First-principles data

* SrIrRh2In4 (C2/m): DFT-PBEsol density of states within about 0.4 eV of the Fermi level 0.508 states/eV per atom
* monoclinic KNaZnO₂ (001) surface (C2/c, no. 15), d_slab = 4.4 Å: DFT (LDA) electron affinity 2.3 eV
* orthorhombic LaIrZn (001) surface (Pnma, no. 62), d_slab = 12.3 Å: DFT-r2SCAN density of states within about 0.2 eV of the Fermi level 0.443 states/eV per atom
* monoclinic TlFeSe₂ (100) surface (C2/m, no. 12), d_slab = 5.1 Å: DFT-r2SCAN net moment 0.7 μB/atom